Calculated properties

| Compound | Space group | Case | Theory | Remark | Result |
|---|---|---|---|---|---|
| amorphous Al2O3 with 7.2 OH/nm² | - | reaction [C5H7O2]* + Mo(C6H6)2 → [C5H7O2]Mo(C6H6)* + C6H6 at a full inhibitor layer of acetylacetone (enol) (bound by Hacac + OH* → C5H7O2* + H2O; 3.6 per nm²), less one molecule per cell,, 10 Pa gas pressure, 1.11 nm² cell | transition-state theory on r2SCAN+rVV10 | not checked against measurements; a lower path may exist; a structure isn't fully relaxed; an unconfirmed saddle; one patch of a glass that a learned potential made; the slab has a lower form; with estimated vibrations | log10 of the net rate per site in s⁻¹ at 150 °C, for this reaction in the absence of competing ones -20.6; log10 of the net rate per site in s⁻¹ at 250 °C, for this reaction in the absence of competing ones -16.5; log10 of the net rate per site in s⁻¹ at 350 °C, for this reaction in the absence of competing ones -13.7 |
| the aqueous cleavage of the Zr-N bond of Zr(OH)3-NH2 (a cluster model of the oxidised surface of a nitride of Zr) by H3PO4 | - | 3 further explicit waters, etchant at 1 mol/L, a path on which the metal first binds the new group | r2SCAN-D4/SMD//B3LYP-D4 | this method missed its lab check; includes the metal's uptake of water; the metal may hold too few waters | ΔG of the product complex vs. separated reactants (25 °C) -162.3 kJ/mol |
| the reaction SiCl3I* → SiCl3* + I* on Si-terminated TaSi2(10-12) | - | - | optB88-vdW//rev-vdW-DF2 | not checked against measurements; the surface itself rearranges | ΔE_r (each adsorbed species calculated separately) -1.37 eV |
| an N vacancy near the interface of SiO2 on GaN(1-100) | - | 0.6 Å into the GaN from interface 2, at a site bonded to 3 Ga + 1 Si | TASK | one site in one model; a metastable level in HSE06; the defect moves or rebonds away from this site; the same calculation in HSE06 missed its lab check | E(+1/0) − E_V, with E_V of GaN 2.52 eV; E(0/-1) − E_V, with E_V of GaN 2.52 eV |
| rutile TiO2 | - | (001) film strained 25% of the way to the lattice of RuO2, space group P42/mnm, the ideal rutile cell's axes a ≤ b | LDA | not checked against measurements | lattice constant a 4.521 Å; b lattice parameter 4.521 Å; c lattice parameter 2.932 Å; V per formula unit 29.97 Å³ |
| hexagonal Laves phase Os2Zr | - | geometry optimized at the r²SCAN level | LAK + Boltzmann transport with a constant relaxation time | the same calculation in r2SCAN missed its lab check on Hall coefficients for a constant mean free path | normal Hall coefficient at 295 K (low field along a, negative for n-type conduction) 3.06 ×10⁻¹⁰ m³/C; low-field ordinary Hall coefficient R_H at 295 K for B ∥ c -5.64 ×10⁻¹⁰ m³/C; directional mean of the ordinary Hall coefficient for ω_cτ ≪ 1 at 295 K (R_H < 0 for electrons) 0.164 ×10⁻¹⁰ m³/C |
| gaseous ZrF4(NHMe2)⁻ | - | doublet, anion of: (dimethylamine)tetrafluorozirconium | ωB97X-D3(BJ) | the ion is at best metastable | largest F–Zr–N bond angle 163 ° |
| CaNi2Si | P63/mmc | geometry optimized at the r²SCAN level | HSE06 + Boltzmann transport with a constant mean free path | the same calculation in r2SCAN missed its lab check; so anisotropic that a polycrystal's value can lie far from the mean | normal Hall coefficient at 295 K (low field along a, negative for n-type conduction) -2.84 ×10⁻¹⁰ m³/C; low-field ordinary Hall coefficient R_H at 295 K for B ∥ c 1.55 ×10⁻¹⁰ m³/C; directional mean of the ordinary Hall coefficient for ω_cτ ≪ 1 at 295 K (R_H < 0 for electrons) -1.38 ×10⁻¹⁰ m³/C |
| the reaction cyclo[C(C(C)(CH3))CCC(C)CHCH]* → CH3C(C)C(CC)CHCHCC* on Ru(0001) | - | - | RPBE//rev-vdW-DF2 | - | E_TS − E_IS, with the adsorbed reactant as initial state 0.96 eV |
| isolated system of one neutral germanium atom and one neutral iridium atom | - | interaction energy as a fraction of the bare internuclear repulsion, lowest state identified | scalar-relativistic r2SCAN | not checked against measurements | screening function Φ(R = 0.35 Å) 0.0837; screening function Φ(R = 0.4 Å) 0.0653; screening function Φ(R = 0.45 Å) 0.0518; screening function Φ(R = 0.5 Å) 0.0413; screening function Φ(R = 0.6 Å) 0.0259; screening function Φ(R = 0.7 Å) 0.0166 |
| molybdenum (Mo) | - | - | LAK | not checked against measurements | S_F, summed over both spins 47.3 Å⁻²; ⟨v_F⟩ 9.60 ×10⁵ m/s; density of states at the Fermi level 0.517 states/(eV atom) |
| PbNb3S6 | P63/mcm | r2SCAN structure | PBEsol + Boltzmann transport with a constant mean free path | the same calculation in r2SCAN missed its lab check; so anisotropic that a polycrystal's value can lie far from the mean | apparent carrier concentration from the magnitude of the mean Hall coefficient at 295 K 0.558 ×10²² cm⁻³; μ_H/λ at 295 K (mean free path λ in nm) 2.91 cm² V⁻¹ s⁻¹ |
| gas-phase reaction SiMe3(OSiH3) → SiMe2(OSiH3) + Me | - | - | a collision-limit estimate on ωB97M(2)//PBE0-D3(BJ) | not checked against measurements | upper limit of log10 k∞ (k∞ in s⁻¹) at 200 °C -25.2; upper limit of log10 k∞ (k∞ in s⁻¹) at 300 °C -17.5; upper limit of log10 k∞ (k∞ in s⁻¹) at 400 °C -12.1 |
| zinc selenide (ZnSe) | F-43m | N_Se at the (111) intrinsic stacking fault, defect charge of -1 | r2SCAN | - | Bader charge of N at the site nearest the fault plane -1.48 e; d_min(N–X) at the site nearest the fault plane, X = any neighboring atom 1.963 Å; Bader charge on N in the bulk-like region far from the fault -1.47 e; nearest-neighbor distance of N far from the fault 1.963 Å |
| O-vacancy defect near the interface of an amorphous Al2O3 film on amorphous In3GaZn2O8 | - | distance to interface 1 = 2.6 Å, in a-In3GaZn2O8, nearest neighbors 3 × In, 1 × Zn | HSE06 | one site in one model; the glass itself may hold the carrier; the defect moves or rebonds away from this site; a lower structure may be missing; this method missed its lab check | Fermi level above the amorphous In3GaZn2O8 VBM at which charge states +2 and 0 have equal formation energy 2.11 eV; (+2/0) charge transition level below the CBM of amorphous In3GaZn2O8 0.16 eV; Fermi level above the amorphous Al2O3 VBM at which charge states +2 and 0 have equal formation energy 1.95 eV; (+2/0) charge transition level below the CBM of amorphous Al2O3 3.49 eV |
| amorphous InGaZnO4 of low density (4.75 g/cm³) | - | O atom (of a hydroxyl; neighbours Ga at 1.92 Å (which has 4 O), In at 2.15 Å (5 O); H at 0.973 Å; 0.97 Å from the defect) at interstitial H (charge +1; as a hydroxyl; nearest metals Ga at 2.6 Å, In at 2.8 Å, Ga at 2.9 Å, Zn at 3.0 Å and Zn at 3.4 Å) | LAK on r2SCAN geometries | such values missed their lab check; a learned potential made the glass | ¹⁷O quadrupolar coupling constant C_Q -6.63 MHz; asymmetry parameter η of the electric field gradient tensor 0.56 |
| HfZrO4 | Pc | S on O's site, an ordered alloy, in its lowest form at each charge | HSE06 | the supercell may bias an open shell's anisotropy; not checked against measurements | lowest principal value of the elastic dipole tensor for q = -1, E_F = E_VBM (positive = expansive) 5.8 eV; second-largest principal value of the elastic dipole tensor P_ij at q = -1 with the Fermi level at the valence band edge (positive sign for expansion) 16.6 eV; most positive principal value of the elastic dipole tensor for charge state -1, Fermi level pinned at the VBM (positive for an expansive defect) 26.0 eV |
| freestanding HfO2 membrane with (-111) faces and 6 cation layers, derived from the monoclinic P21/c polymorph | - | bare, doped with 1 Ce for Hf per 44 Å² cell, dopants in the outermost cation layer | r2SCAN on r2SCAN+rVV10 geometries | not checked against measurements | solution energy (taking up fluorite CeO2 and giving off monoclinic HfO2) -0.207 eV per Ce; ΔE_vac(doped) − ΔE_vac(undoped) with ΔE_vac taken as dopant-side face minus far face -0.50 eV |
| gaseous Se(OH)2 | - | name: dihydroxoselenium | B2GP-PLYP-D3(BJ)//ωB97X-D3(BJ) | not checked against measurements | VIE 9.14 eV; IE_ad 8.73 eV; adiabatic EA 0.73 eV; VDE (anion) 2.64 eV |
| Si0.5Ge0.5(100)-(2×1), with one H on each dimer atom | - | band of the bend of GeH bonded to three Si (mixed with the bend of GeH bonded to Ge and two Si; 2 modes per cell) at the reacting site before the step Si-H* + MoO2Cl2 → Si-MoO2Cl* + HCl, 1.2 nm² cell | PBEsol | not checked against measurements; one random arrangement of the alloy; rough, from few k-points | absolute IR intensity A per cell (E ∥ surface, both directions summed) 550 km/mol |
| glassy Ga2O3 | - | Ga atom (bonded to 5 O at 1.90 to 2.01 Å) (the lower in coupling of 2 such), quenched structure 4, no defects | r2SCAN with semicore states | such values missed their lab check; a learned potential made the glass | C_Q (e²qQ/h) of ⁷¹Ga 11.7 MHz |
| the gas-phase reaction Si(CH3)3(N(CH3)2) + Si(OH)(CH3)(OSiH3)2 → Si(CH3)(OSiH3)2(OSi(CH3)3) + HN(CH3)2 | - | second reactant: a molecular model of a silanol beside a methyl; surface modeled: a low-k organosilicate | ωB97M-V//ωB97X-D3(BJ) | - | Eckart tunneling correction factor for the highest transition state at 100 °C 1; Eckart tunneling correction factor for the highest transition state at 200 °C 1; Eckart tunneling correction factor for the highest transition state at 300 °C 1; Eckart tunneling correction factor for the highest transition state at 400 °C 1 |
| native-oxide model for ruthenium consisting of a disordered RuO2 layer on Ru(0001) with 3.8 OH per square nanometre | - | tricarbonyl(trimethylenemethane)ruthenium adsorbed on a full inhibitor layer of butanethiol (bound by BuSH + OH* → C4H9S* + H2O; 3.8 per nm²), less one molecule per cell,, supercell area of 1.57 nm² | r2SCAN+rVV10 | one patch of a glass that a learned potential made; the reference layer relaxed to a lower form | closest H···S contact, H of the molecule to S of an inhibitor 2.74 Å; Δz of the precursor's Ru from the undisturbed layer's top heavy atom, positive above it 1.8 Å; adsorbate net charge from Bader analysis -0.02 e |
| monoclinic zirconia | P21/c | iron replacing zirconium, each chemical potential set to the energy per atom of the pure element | r2SCAN with HSE06 band edges | not checked against measurements | formation energy with the Fermi level at midgap 7.22 eV; thermodynamically stable charge state at E_F = E_VBM + E_g/2 -1 e |
| CoSi2 | - | B step (close-packed, with a triangular microfacet) on the (111) surface, fluorite structure, unreconstructed, terrace ending in a whole Si-Co-Si layer, one layer high, from the vicinal (110) surface with terraces 4.3 Å wide, second lowest-energy edge termination in PBEsol at midway chemical potentials, whose least coordinated atom is Si with 3 neighbours, with 1 more Si atom per period than the crystal and its terraces would have, for the Co atom with 7 neighbours within 2.76 Å | PBEsol | - | displacement Δz from the ideal bulk site along the outward normal of the vicinal surface 0.10 Å; average bond length change relative to bulk 1.7 %; centroid of the occupied d-projected DOS with respect to E_F -2.19 eV |
| gas-phase ion-pair formation e⁻ + TaCl4(OiPr) → TaCl4⁻ + OiPr⁺ (rearranged) + e⁻ | - | - | B2GP-PLYP-D3(BJ)//ωB97X-D3(BJ) | not checked against measurements; a ground state's spin is unsure | thermochemical threshold E_th(0 K) 8.29 eV |
| β-silicon nitride | - | phosphorus replacing silicon, charge -2, spin 1/2, about C1 symmetry, nucleus: P with 2 N at 1.73 to 1.76 Å, part of the defect and with the most spin | HSE06 | this charge is never the stable one; the isotropic part lacks core polarization | A_iso(³¹P) 331 MHz; axial hyperfine parameter b of phosphorus-31 (with A∥ = a + 2b) 261 MHz |
| one Li atom on free-standing graphene with a single C vacancy, at 4% biaxial tension | - | where it lands | r2SCAN+rVV10 | this method missed its lab check | perpendicular distance from the mid-plane of the sheet 1.36 Å |
| gas-phase reaction Ag(MeCp) → Ag + MeCp | - | - | r2SCAN-D4//PBE0-D3(BJ) | not checked against measurements | bond dissociation enthalpy (BDE) at 298 K 136.3 kJ/mol |
| Al–Y co-doped polar o-phase ZrO2 (Pca2_1) with Al on 6.25% and Y on 6.25% of cation sites, compensated by vacancies on 3.12% of O sites | - | fully relaxed, one Zr28Al2Y2O62 special quasirandom structure (SQS), single-domain, x_1 along the long axis and x_3 along P, with P referenced to fluorite | r2SCAN+rVV10 | not checked against measurements; a more distorted form of the stress-free polar phase is lower | elastic modulus C11 304 GPa; elastic modulus C22 363 GPa; elastic modulus C33 343 GPa; elastic modulus C23 122 GPa; elastic modulus C13 100 GPa; elastic modulus C12 131 GPa |
| antiperovskite Y3TlC | Pm-3m | r2SCAN structure | HSE06 | its Fermi surface is small, so slight doping could change this greatly | ρλ at constant λ 338 ×10⁻¹⁶ Ω m² |
| K single atom on free-standing 1L 1H-MoS2 with three S column vacancies about one ring | - | - | r2SCAN+rVV10 | not checked against measurements | ΔE‡ for passage through the sheet, relative to the landing site 5.18 eV |